DFT results

We ran r2SCAN on Si(110) with an overlayer of Ir and found that its Schottky barrier height for electrons is 0.598 eV. When Ir on Si is measured, the Schottky barrier for electrons is 0.77 eV (300 K, n-type). When La on 3-plane AlP on GaP(110) is calculated with r2SCAN, the Schottky barrier height for electrons is 1.28 eV. We ran LDA on the type-B NiSi₂/Si interface at a doping concentration of 3 × 10²⁰ cm⁻³ and found that its Schottky barrier height for electrons is 0.468 eV, its separation work is 2.77 J/m2, its depth of the Fermi level EF inside the slab's energy bands is 0.00 eV, its log₁₀ ρc (n-type) is -8.89 Ω cm² and its decimal logarithm of the specific contact resistivity ρc on the p-doped semiconductor is -9.16 Ω cm². We ran LDA on the Rh–GaP(110) junction with 1 ML of ZnSe inserted at the interface and found that its Schottky barrier height for electrons is 1.79 eV, its decimal logarithm of the density of states at the middle of the band gap is 13.93 per eV and cm² and its separation work is 1.55 J/m2. When PtSi₂/Si (type A, doping 2.5 × 10²⁰ cm⁻³) is calculated with PBEsol interface lineup with HSE06 bulk band edges including spin-orbit coupling, the Schottky barrier height for electrons is 0.744 eV. When the Zn–InP(110) junction with 3 ML of MgS inserted at the interface is calculated with LDA, the Schottky barrier height for electrons is 0.886 eV and the separation work is 1.03 J/m2. We ran r2SCAN on the junction between rhodium and the (110) face of GaP and found that its Schottky barrier height for electrons is 1.51 eV. When Ti on 3-plane MgS on GaAs(110) is calculated with LDA, the Schottky barrier height for electrons is 1.27 eV and the separation work is 1.50 J/m2. We ran r2SCAN on the Au–InP(110) junction with 2 ML of MgSe inserted at the interface and found that its Schottky barrier height for electrons is 0.851 eV. When Zn on P-passivated 2-atomic-layer ZnS on GaP(110) is calculated with r2SCAN, the Schottky barrier height for electrons is 1.71 eV. When the Al–GaP(110) junction with 2 ML of ZnS inserted at the interface is calculated with PBE, the Schottky barrier height for electrons is 1.77 eV, the decimal logarithm of the density of states at the middle of the band gap is 13.31 per eV and cm², the separation work is 0.992 J/m2 and the index of interface behaviour S is 0.16. We ran LDA on Si(110) with an overlayer of Al and found that its Schottky barrier height for electrons is 1.07 eV, its separation work is 2.45 J/m2 and its index of interface behaviour S is 0.097. When Al on Si is measured, the Schottky barrier for electrons is 0.72 eV (300 K, n-type). When the Ag/P/3-layer ZnS/Si(110) stack is calculated with r2SCAN, the Schottky barrier height for electrons is 1.23 eV. We ran r2SCAN on Ca on H-passivated 2-atomic-layer ZnS on GaP(110) and found that its Schottky barrier height for electrons is 0.291 eV. When Ti on 1-plane AlP on GaP(110) is calculated with LDA, the Schottky barrier height for electrons is 1.60 eV, the decimal logarithm of the density of states at the middle of the band gap is 14.41 per eV and cm² and the separation work is 3.82 J/m2. We ran r2SCAN on Ge(110) with an overlayer of Ag and found that its Schottky barrier height for electrons is 0.850 eV. In experiments on Ag on Ge, the Schottky barrier for electrons is 0.54 eV (300 K, n-type, highest reported value). We ran PBE on (110)-oriented GaP covered with 3-plane Si, then H, then La and found that its Schottky barrier height for electrons is 1.56 eV, its decimal logarithm of the density of states at the middle of the band gap is 13.30 per eV and cm² and its separation work is 2.62 J/m2. When the Y₃Si₅/Si junction with La-first stacking and 3/3 of plane 1 occupied by Sn at a doping level of 3 × 10²⁰/cm³ is calculated with PBEsol interface lineup with HSE06 bulk band edges including spin-orbit coupling, the Schottky barrier height for electrons is 0.406 eV. We ran PBE on Ag on 3-plane MgS on GaAs(110) and found that its Schottky barrier height for electrons is 1.41 eV, its decimal logarithm of the density of states at the middle of the band gap is 12.49 per eV and cm² and its separation work is 0.880 J/m2. When Ir on 3-plane MgS on Si(110) is calculated with PBE, the Schottky barrier height for electrons is 1.07 eV, the decimal logarithm of the density of states at the middle of the band gap is 12.34 per eV and cm² and the separation work is 1.27 J/m2. When CoSi2 on Si, type B, 1/3 As in plane 2, doped to 3 × 10²⁰ cm⁻³ is calculated with PBEsol interface lineup with HSE06 bulk band edges including spin-orbit coupling, the Schottky barrier height for electrons is 0.422 eV. We ran PBE on Zr₃Si₅ on silicon doped at 1 × 10²⁰ cm⁻³ with aluminum occupying 1/3 of the sites in plane 2 and found that its Schottky barrier height for electrons is 0.183 eV, its separation work is 2.50 J/m2, its depth of the Fermi level EF inside the slab's energy bands is 0.00 eV and its decimal logarithm of the specific contact resistivity ρc on the p-doped semiconductor is -7.90 Ω cm². We ran LDA on Ca on 3-plane BeTe on GaP(110) and found that its Schottky barrier height for electrons is 1.03 eV, its decimal logarithm of the density of states at the middle of the band gap is 13.19 per eV and cm², its separation work is 1.57 J/m2 and its index of interface behaviour S is 0.32. When Ti on As on 1-plane Si on Ge(110) is calculated with LDA, the Schottky barrier height for electrons is 0.906 eV and the separation work is 2.25 J/m2. When the Ti–GaP(110) junction with 2 ML of MgS inserted at the interface is calculated with LDA, the Schottky barrier height for electrons is 1.78 eV, the decimal logarithm of the density of states at the middle of the band gap is 13.05 per eV and cm², the separation work is 1.53 J/m2 and the index of interface behaviour S is 0.26. When the Sc₃Si₅/Si junction with Ca-first stacking and 1/3 of plane 2 occupied by Ga at a doping level of 3 × 10²⁰/cm³ is calculated with LDA, the Schottky barrier height for electrons is 0.419 eV, the separation work is 2.52 J/m2, the depth of the Fermi level EF inside the slab's energy bands is 0.00 eV and the decimal logarithm of the specific contact resistivity ρc on the p-doped semiconductor is -9.11 Ω cm². When the platinum contact on hydrogen-passivated GaAs(110) is calculated with LDA, the Schottky barrier height for electrons is 1.02 eV, the separation work is 3.24 J/m2 and the index of interface behaviour S is -0.10. We ran LDA on a junction with 3 atomic layers of MgS sandwiched between Pt and Si(110) and found that its Schottky barrier height for electrons is 1.28 eV, its decimal logarithm of the density of states at the middle of the band gap is 12.71 per eV and cm², its separation work is 1.51 J/m2 and its index of interface behaviour S is 0.20. When a junction with 3 atomic layers of MgS sandwiched between La and Ge(110) is calculated with r2SCAN, the Schottky barrier height for electrons is 0.133 eV.